DD-RSH-CAM gives Ce on W's site in WO3 [P21/c] a nearest-neighbor Ce-O distance (charge state +2) of 2.05 Å, an off-center displacement of Ce (charge state +2) of 0.08 Å, a nearest-neighbor Ce-O distance (charge state +1) of 2.05 Å, an off-center displacement of Ce (charge state +1) of 0.47 Å, a nearest-neighbor Ce-O distance (charge state 0) of 2.04 Å and an off-center displacement of Ce (charge state 0) of 0.17 Å.